Computed values

| Crystal | Space group | Case | Functional | Remark | Orientationally averaged effective hole mass (harmonic average) [m_0] | experiment |
|---|---|---|---|---|---|---|
| GeSi2N4 | R3m | under 4 GPa pressure | TPSS | - | 0.860 | - |
| Cs3HI2 | P4/mmm | - | PBE+D3(BJ) | - | 2.228 | - |
| 6H-zinc selenide | - | +3% [1-100] uniaxial strain | RPBE | - | 0.278 | unstrained ZnSe (zincblende, F-43m): hole mass 0.6 m_e (300 K) |
| CsKTeCl6 | F-43m | -2% [110] uniaxial strain | PBEsol | doubtful | 2.198 | - |
| Ge8S3Se4Te | Pm | +1.5% shear, axes [001] and [010] | LDA | - | 0.456 | - |
| HfZr2GeO8 | P-4m2 | - | PBEsol | - | 1.314 | - |
| scandium lead bismuth oxide (ScPb2BiO6) | Fm-3m | - | PBE | doubtful | 1.631 | - |
| Ge5Si3 | R3m | +1.5% equibiaxial strain in (0001) | LDA | doubtful: the gap is so narrow that the bands may be inverted | 0.116 | - |